| Compound | Space group | Case | Method | Remark | Result | observed |
|---|---|---|---|---|---|---|
| interstitial Al in amorphous CaMgSi2O6 | - | net charge 0, mean of the cells | r2SCAN | a learned potential made the glass; charge or spin leaves the guest in some cells | Bader charge of Al (at the start of migration) 2.58 e; net spin moment (at the start of migration) 1 μB; distance from Al to its nearest atom (at the start of migration) 1.71 Å; strain energy of the glass (at the start of migration) 11.82 eV | - |
| HfO2 | - | recoiling O atom, monoclinic baddeleyite structure, axes a < b < c, β = 99°, bonded to 4 Hf, 192-atom cell at 0 K, kicked along [0.99 -1 -0.94], 71° from pointing at a bonded neighbour, on a line that passes 0.1 Å from the O atom 3.6 Å ahead | r2SCAN molecular dynamics | this method missed its lab check in oxides; may be off, as a trajectory didn't conserve energy well | threshold displacement energy (for any lasting damage) 13.7 eV; threshold displacement energy (for a Frenkel pair, not necessarily of the struck atom) 13.7 eV | - |
| a (001) superlattice of rutile TiO2 and ZrO2 | - | 7 and 1 cation planes in turn, stress-free, space group Pmna, the ideal rutile cell's axes a ≤ b, single domain at 0 K and fixed strain | LDA | the same calculation in r2SCAN+rVV10 missed its lab check; one mode may be slightly unstable; undoped rutile TiO2 comes out much too soft | mean static permittivity 176; static permittivity normal to the layers 235; static permittivity along a 146; static permittivity along b 146; static permittivity along c 235 | - |
| wurtzite AlN with Lu on 33.3% of the cation sites | - | stress-free, one quasi-random Al32Lu16N48 cell | HSE06 on r2SCAN+rVV10 geometries | this method missed its lab check | calculated band gap (counting any defect levels) 4.29 eV | - |
| bare Cu(111) | - | reaction C2F3O2* → C2F3O* + O* at a full inhibitor layer of CF3COOH (bound by CF3COOH → C2O2F3* + ½ H2; 6.1 per nm²), 1.48 nm² cell | transition-state theory on rev-vdW-DF2//r2SCAN+rVV10 | r2SCAN+rVV10 missed its lab check on layers' densities and losses; other bonds change too | log10 of the rate constant of the forward reaction in s⁻¹ (250 °C) -8.4 | - |
| clean tungsten (110) surface | - | Mo(CO)6 adsorbed on a full inhibitor layer of trimethoxy(propyl)silane (bound by Si(nPr)(OMe)3 → SiC5H13O2* + CH2O* + ½ H2; 2.0 per nm²), less one molecule per cell,, 1.48 nm² surface unit cell | r2SCAN+rVV10 | not checked against measurements; the reference layer relaxed to a lower form | molecular adsorption energy (negative if bound) -0.80 eV | - |
| tungsten segregated at the Ru(0001)∥N-terminated WC-type TaN(0001) coincidence interface | - | A = 1.01 nm² per solute, coincidence lattice of 16:13 surface meshes, azimuthal rotation 13.9°, TaN strained by 2.2% and 2.2% | PBEsol | the same calculation in r2SCAN missed its lab check; an idealized interface, with no sites tried inside the TaN; the fracture surfaces are metastable | Rice-Wang change in the work of separation per solute atom (negative if embrittling) (solute on the TaN fracture surface) 0.76 eV | - |
| In-Ga-Zn oxide (amorphous, 1:1:2 metal atomic ratio) | - | O atom (bonded to 1 Ga and 2 Zn; 3.40 Å from the defect) at an O vacancy (charge 0; the missing O was bonded to 2 In and 1 Ga; nearest metals In at 2.0 Å, In at 2.4 Å, Ga at 2.6 Å, Zn at 3.1 Å and In at 3.8 Å) | HSE06 on r2SCAN geometries | such values missed their lab check; a learned potential made the glass | quadrupole coupling C_Q of ¹⁷O 4.66 MHz | - |
| gas-phase ion-pair formation e⁻ + AlH(SMe) → AlH⁺ + SMe⁻ + e⁻ | - | - | PBE0-D3(BJ)//ωB97X-D3(BJ) | not checked against measurements | thermochemical threshold energy at 0 K 8.95 eV | - |
| the aqueous half-reaction [MoO2(OH)2(H2O)] + e⁻ ⇌ [MoO(OH)4]⁻ | - | - | PBE0-D3(BJ)/SMD//B3LYP-D4 with no outer waters and a literature proton hydration energy | the same calculation in ωB97M-V/SMD missed its lab check; the method's mean absolute error on like measurements is 0.38 V | standard reduction potential vs SHE -0.18 V | - |
| anatase titanium dioxide | I41/amd, #141 | O vacancy defect adjacent to an interstitial H atom, charge +1, atom: O with 3 Ti at 1.85 to 2.01 Å, 3.8 Å from the defect | PBEsol ΔSCF on r2SCAN geometries | such values missed their lab check; the H fills the vacancy | core-level O 1s binding-energy shift (relative to the perfect crystal) 0.29 eV | - |
| Ba-alloyed SrTiO3 perovskite with 3 Ba on the Sr sublattice per 4 formula units | - | lowest arrangement found, (110) film at -2% biaxial strain, space group Pmm2, pseudocubic axes a ≤ b | LDA | not checked against measurements; for one orientation of the dopants; omits the quantum motion that keeps real SrTiO3 non-polar; includes local shifts around the defects | mean polar displacement of Ti along a 0.071 Å; mean polar displacement of Ti along b 0.071 Å; mean polar displacement of Ti along c 0.000 Å | - |
| interstitial hydrogen in low-density amorphous InGaZnO4 (5.24 g/cm³) | - | hydroxyl on Zn and In (O–metal distances 1.97 and 2.14 Å in that order), charge -1, closest O to H outside the hydroxyl at 1.82 Å | r2SCAN | a learned potential made the glass; this method's wavenumbers just missed their lab check | harmonic O-H stretch wavenumber 3461 cm-1; O-H bond length 0.978 Å; Bader charge of H 0.60 e | - |
| gas-phase reaction BMe2(NEt2) → BMe2(NHEt) + C2H4 | - | - | CCSD(T)//PBE0-D3(BJ) | not checked against measurements | reaction enthalpy at 298 K 71.5 kJ/mol | - |
| clean InAs(110) surface | - | reaction Ga(CH3)3(g) → Ga(CH3)2* + CH3* (dissociative adsorption; Ga(CH3)2 goes to the As atom and CH3 to the In atom) at two bonded surface atoms (bare In and bare As), surface cell area 1.57 nm² | r2SCAN+rVV10 | - | Ga-As distance at the transition state (a bond that the reaction forms) 2.49 Å; C-In distance at the transition state (a bond that the reaction forms) 2.28 Å; Ga-C distance at the transition state (a bond that the reaction breaks) 2.54 Å; lower bound on the transition state's imaginary frequency 58 cm-1 | - |
| cubic YCd3 | Fm-3m, #225 | structure optimized with r2SCAN | r2SCAN+SOC | - | ballistic conductance per area (across the (001) plane) 0.452 ×10¹⁵ S/m²; ballistic conductance per area (across the (110) plane) 0.480 ×10¹⁵ S/m²; ballistic conductance per area (across the (111) plane) 0.515 ×10¹⁵ S/m² | - |
| 180° wall with an (100) wall plane in the polar o-phase (Pca2_1) of Hf0.5Zr0.5O2 | - | with the tetragonal pattern kept and the polar layers in register, cations ordered in planes that alternate along c, at -2% biaxial strain across the polar axis | HSE06 on r2SCAN+rVV10 geometries | not checked against measurements | calculated band gap (of a single domain, on the supercell's k-mesh) 5.65 eV; calculated band gap (with the walls, on the supercell's k-mesh) 5.32 eV; valence band edge relative to a single domain's 0.18 eV; conduction band edge relative to a single domain's -0.15 eV | - |
| single gas-phase pair of neutral O and K atoms | - | lowest potential curve found, separated-atom asymptote set to zero | scalar-relativistic Hartree-Fock | not checked against measurements | interaction energy (0.8 Å apart) 77.25 eV; interaction energy (0.9 Å apart) 45.75 eV; interaction energy (1 Å apart) 28.34 eV; interaction energy (1.1 Å apart) 18.42 eV; interaction energy (1.2 Å apart) 12.64 eV; interaction energy (1.3 Å apart) 9.003 eV | - |
| Si(001)-2x1:H containing one P atom in the subsurface position right below the reaction site | - | reaction SiH4(g) + H* → SiH3* + H2(g) (exchange with a surface group; the molecule's Si atom gives one of its own H atoms to the leaving group, and takes the surface's) at a surface Si atom, surface cell area 2.36 nm² | transition-state theory on r2SCAN+rVV10 | not checked against measurements | log10 of the rate of crossing the barrier in s⁻¹ (from the gas at 1 Torr, per free site, 400 °C) -11.0; log10 of the rate of crossing the barrier in s⁻¹ (from the gas at 1 Torr, per free site, 600 °C) -7.0; log10 of the rate of crossing the barrier in s⁻¹ (from the gas at 1 Torr, per free site, 800 °C) -4.5; log10 of the rate of crossing the barrier in s⁻¹ (from the gas at 1 Torr, per free site, 1000 °C) -2.8 | - |
| TiN(111), with a full layer of O in the places of the next N, and H on one O in three versus methylated amorphous SiO2 (a model of SiOCH), with 2.8 Si-CH3 and 1.4 OH per nm² | - | initial uptake of bis(ethylcyclopentadienyl)ruthenium after the inhibitor bis(dimethylamino)dimethylsilane (100 Pa; a full layer wherever it stays), precursor supplied at 10 Pa | transition-state theory on optB88-vdW//r2SCAN+rVV10 (no better than guessing on published processes) | r2SCAN+rVV10 missed its lab check on sticking probabilities; first steps on ideal surfaces, not a film's selectivity; one patch of a glass that a learned potential made; the slab may have a lower form; this approach missed its lab check on selectivity; uptake on SiOCH may be too high; uptake on oxidised TiN is rough | log10 of the uptake rate on oxidised TiN over that on SiOCH (250 °C) 8.1; log10 of the uptake rate on oxidised TiN over that on SiOCH (350 °C) 6.0 | - |
| gas-phase reaction Ir(C2H4)2Cp → Ir(C2H4)2 + Cp | - | - | RPBE//PBE0-D3(BJ) | not checked against measurements | reaction enthalpy at 298 K 266.8 kJ/mol | - |
| cubic palladium triphosphide (PdP3) | Im-3, #204 | - | r2SCAN | - | lattice constant a 8.181 Å | a = 7.705 Å (skutterudite, X-ray powder diffraction) |
| the reaction SiH2F* → SiHF* + H* on Ir(211) | - | - | r2SCAN+rVV10//rev-vdW-DF2 | the same calculation in rev-vdW-DF2 missed its lab check; a pose with a barely broken bond is lower; the saddle is mainly another motion than the bond's breaking | activation barrier from the adsorbed reactant 0.15 eV | - |
| amorphous In-Ga-Zn oxide (In:Ga:Zn = 2:1:1) | - | O atom (neighbours Ga at 1.88 Å (which has 4 O), Ga at 2.02 Å (5 O), In at 2.15 Å (6 O), In at 2.40 Å (6 O); 2.6 Å from the defect) at an O vacancy (charge +2; the missing O was bonded to 2 Ga and 1 Zn; nearest metals Zn at 2.0 Å, Ga at 2.2 Å, Ga at 2.3 Å, Ga at 2.5 Å and Ga at 3.3 Å) | r2SCAN | such values missed their lab check; a learned potential made the glass; the sign means little, as η is near 1 | quadrupole coupling C_Q of ¹⁷O 2.66 MHz; field-gradient asymmetry η 0.99 | - |